Simulation summary

A suspended (100)-oriented film, 1.76 nm in thickness, of tantalum(III) nitride (TaN) in Fm3̄m (8-monolayer film, J ∥ [001], 300 K) was studied in PBEsol + non-self-consistent spin-orbit coupling on rescaled r²SCAN geometries (remark: not checked against measurements), where its ballistic conductance per width equals 22.6 G₀/nm, its ballistic conductance per cross-sectional area equals 1.00 ×10¹⁵ S/m², its ratio to the bulk's ballistic conductance per area equals 0.710 and its ratio to the bulk's conductivity (at the same constant relaxation time) equals 0.561.

Within PBEsol on rescaled r²SCAN geometries, a suspended (100)-oriented film, 2.9 nm in thickness, of gold dialuminide (AuAl₂) in Fm3̄m (conduction along [001] at 300 K, 19 layers of atoms, each face ending in aluminum) (remark: not checked against measurements) is found to have a ballistic conductance per width of 28.6 G₀/nm, a ballistic conductance per cross-sectional area of 0.764 ×10¹⁵ S/m², a ratio to the bulk's ballistic conductance per area of 1.03 and a ratio to the bulk's conductivity (at the same constant relaxation time) of 0.867.